Calculations on Ba1 Cd1 Fe2 O6 Sr2 (#8) with GGA-PBE (remark: doubtful: a reported test of magnetic order or of stability may not show what is said of it) yield an energy of mixing from Sr3CdFe2O6 and Ba3CdFe2O6 in the C2/m structure of 3.795 meV/atom.